Task: estimate the rev-vdW-DF2 result for rhombohedral NbS₂ (niobium(IV) sulfide) (R3̄m, rhombohedral).
Answer: density of states within about 0.4 eV of the Fermi level 0.510 states/eV per atom

Q: What does r2SCAN+SOC give for a neutral Se vacancy defect (site 2 of 3) in monoclinic Pd1 Se6 Ta2 (C2/m, monoclinic) (27-atom supercell)?
A: The density of states within about 0.4 eV of the Fermi level is 0.202 states/eV per atom.

Task: estimate the r2SCAN meta-GGA result for a neutral N vacancy (next to 5 Ti and 1 Zr) in ZrTi3N2 (Amm2) (24-atom cell).
Answer: density of states within about 0.4 eV of the Fermi level 0.578 states/eV per atom

Task: estimate the DFT (PBEsol) result for hexagonal As3 Ga3 Y10 (P6̄2m, hexagonal).
Answer: density of states within about 0.4 eV of the Fermi level 0.782 states/eV per atom